1. O interstitial at the a-SiO$_2$/a-InGaZnO$_4$ interface, structural model 2, 1.1 Å into the amorphous SiO2 from interface 2, bonded to 1 In + 1 O at charge +1, bonded to 3 In at charge -2: TASK (remark: one site in one model; a metastable level in HSE06; includes a wider rearrangement of the stack; the defect moves or rebonds away from this site; not converged with the cell's size; the same calculation in HSE06 missed its lab check) (0/-1) charge transition level above the VBM of amorphous InGaZnO$_4$ 1.10 eV
2. N_O-H complex near the a-Al$_2$O$_3$/a-InGaZnO$_4$ interface, 2.7 Å into the amorphous Al2O3 from interface 1: HISS (remark: one site in one model; the passivant doesn't stay bonded at the defect; includes a wider rearrangement of the stack; an unsure charge correction; its depth differs with its charge; the same calculation in HSE06 missed its lab check) (+6/+5) charge transition level above the VBM of amorphous InGaZnO$_4$ 1.49 eV, (+5/0) charge transition level above the VBM of amorphous InGaZnO$_4$ 2.39 eV